First-principles data

Within r2SCAN ΔSCF, the fluorine-vacancy pair (F$_\text{Te}$–Va$_\text{Cd}$) in CdTe (charge +1, atom: F with 2 Cd at 2.20 Å, part of the defect) (remark: such values missed their lab check, which had only other elements) is found to have a core-level F 1s binding-energy shift (relative to F on Te's site at charge +1) of -0.08 eV, an initial-state part of the F 1s shift (relative to F on Te's site at charge +1) of -0.12 eV and a final-state (screening) part of the F 1s shift (relative to F on Te's site at charge +1) of 0.04 eV.

A palladium interstitial in cubic Ta in Im-3m was studied in r2SCAN (remark: not checked against measurements), where its solution energy (against bulk Pd) equals 3.26 eV.

the decomposition of N$_2$H$_4$* to NH$_2$NH* + H* over Rh(111) in the presence of coadsorbed cyclopentadienyl (Cp) at 1.9 nm⁻² (periodic surface cell of 1.57 square nanometres) was studied in harmonic transition-state theory on RPBE//rev-vdW-DF2 (remark: any barrier to entering the layer is left out), where its log10 of the reaction probability per collision from the gas (300 °C, if the layer doesn't block it) equals -8.9.

Within PBEsol ΔSCF on r2SCAN+rVV10 geometries, an O atom (bonded to Mo) of intact adsorbed MoOCl4 on bare monoclinic HfO2(-111) (coverage 0.76 per nm²) (remark: not checked against measurements; less sure, as electrons probably drifted into a level that the hole pulls down) is found to have a core-level O 1s binding-energy shift (relative to O bonded to Mo in gaseous MoOCl4) of -2.34 eV.

Mo–O bond cleavage in MoO$_2$(OH)-OMoO$_2$OH (a cluster model of MoO$_3$) by F⁻ in aqueous solution (6 additional explicit water molecules, 1 M etchant, pathway in which the metal first binds the incoming group) was studied in LC-ωPBE-D3(BJ)/SMD//B3LYP-D4 (remark: this method missed its lab check; rough, as its top isn't a saddle; the metal has fewer neighbors than in many solids, so may react far more easily than its film; the metal may hold too few waters; ωB97M-V's barriers on metals are below measured ones; forms with a further bridge, which can be much lower, were left out), where its Gibbs energy barrier at 25 °C (largest rise from the reactants or any minimum reached first) equals 37.5 kJ/mol and its log10 of the Eyring rate per bond in s⁻¹ (25 °C, 1 mol/L of etchant) equals 6.2.

Within r2SCAN, Zn at an W site in a-Ni$_{55}$W$_{45}$ (site-averaged) (remark: not checked against measurements; a learned potential made the glass; only 1 site gave a value) is found to have a substitution energy (against bulk Zn and bulk W) of 0.35 eV.

Within rev-vdW-DF2, TiBr$_4$/Al-terminated Al$_3$Ti(110) with an H precoverage of 17.1 nm⁻² (periodic surface cell of 1.4 square nanometres) (remark: this method missed its lab check on clean surfaces; the program warned about an electronic state; the search may have missed a lower arrangement of the layer; it binds differently on the clean surface) is found to have a change in adsorption energy from the clean surface (positive if weaker) of 0.98 eV.

gaseous TiCl(NH2)3 (name: triamidochlorotitanium) was studied in binary-encounter-Bethe (BEB) theory on G0W0 levels//ωB97X-D3(BJ) (remark: not checked against measurements), where its total electron-impact ionization cross section at 70 eV equals 16.2 Å², its total electron-impact ionization cross section at 100 eV equals 15.8 Å², its total electron-impact ionization cross section at 200 eV equals 12.6 Å², its total electron-impact ionization cross section at 500 eV equals 7.45 Å² and its total electron-impact ionization cross section at 1000 eV equals 4.53 Å².

Within optB88-vdW//rev-vdW-DF2, Cu(hfac)(cod) adsorbed on Al-terminated θ-CuAl2(001) precovered with 3.8 CH3 per nm² (1.83 nm² cell, cod: 1,5-cyclooctadiene, hfac: hexafluoroacetylacetonate) (remark: the same calculation in rev-vdW-DF2 missed its lab check on clean surfaces; the surface itself rearranges; a bond is so stretched that an adsorbate may be little more than its pieces; an adsorbed state may be short-lived; it may split as it lands; the search may have missed a lower arrangement of the layer) is found to have an adsorption energy (negative if bound) of -3.82 eV.

Within r2SCAN+rVV10//rev-vdW-DF2, carbon atom adsorbed on Al/Co-terminated CoAl (110) at a CO precoverage of 6.6 per nm² (periodic surface cell of 0.91 square nanometres) (remark: the same calculation in rev-vdW-DF2 missed its lab check on clean surfaces; the layer rearranges into a higher form than its reference, and a lower one may exist; the slab's lower magnetic state isn't used) is found to have a formation energy (against CH4(g) and H2(g)) of 1.98 eV and a change in adsorption energy from the clean surface (positive if weaker) of 0.48 eV.

Within r2SCAN with semicore states, an In atom (bonded to 6 O at 2.11 to 2.28 Å) (the lower in coupling of 2 such) in amorphous 3:2:1 indium-gallium-zinc oxide (quenched sample no. 5, free of defects) (remark: such values missed their lab check, which had only other elements; a learned potential made the glass) is found to have a quadrupole coupling C_Q of ¹¹⁵In of 91 MHz.

a single Cl atom on a freestanding 1H-MoS$_2$ monolayer with one S vacancy in the top surface was studied in transition-state theory on r2SCAN+rVV10 (remark: not checked against measurements; bonds of the sheet break open; new bonds form within the sheet; the guest pulls one of the sheet's atoms from its place; the atom probably desorbs more easily than it passes; rough, by a factor of ten or more; no tunnelling), where its log10 of the rate of crossing the barrier through the sheet in s⁻¹ (from where it lands from above, 25 °C) equals -100.0, its log10 of the prefactor for crossing the barrier through the sheet in s⁻¹ (from where it lands from above, 25 °C) equals 12.4, its log10 of the rate of crossing the barrier through the sheet in s⁻¹ (from where it lands from above, 400 °C) equals -37.4 and its log10 of the prefactor for crossing the barrier through the sheet in s⁻¹ (from where it lands from above, 400 °C) equals 12.4.